First-principles data

harmonic transition-state theory on r2SCAN+rVV10//rev-vdW-DF2 run on the reaction CH3C(O)2CHC(CH2)O* → CH3C(O)2CHC(CH)O* + H* on Mo(110) (remark: the same calculation in rev-vdW-DF2 missed its lab check on barriers) finished: log10 k_fwd (s⁻¹) at 200 °C = 6.2, log10 k_fwd (s⁻¹) at 300 °C = 7.4, log10 k_fwd (s⁻¹) at 400 °C = 8.3, common logarithm of the rate constant of the back reaction in s⁻¹ per site, at 300 °C and unit coverages = 4.2
harmonic transition-state theory on r2SCAN+rVV10//rev-vdW-DF2 run on the reaction Ru(cymene)(tmm)* → Ru(cymene)* + tmm* on Ru(0001), cymene: p-cymene, tmm: trimethylenemethane (remark: the same calculation in rev-vdW-DF2 missed its lab check on barriers; the path may rise further; only an estimate, as no saddle converged) finished: log10 k_fwd (s⁻¹) at 200 °C = 0.1, log10 k_fwd (s⁻¹) at 300 °C = 2.3, log10 k_fwd (s⁻¹) at 400 °C = 4.0, common logarithm of the rate constant of the back reaction in s⁻¹ per site, at 300 °C and unit coverages = -24.6, log10 of the reaction probability per gas-surface collision at 300 °C = 0.0